{"compound": "Ga31ScO48", "space_group": "R3", "method": "B3LYP", "theoretical band gap [eV]": 4.68}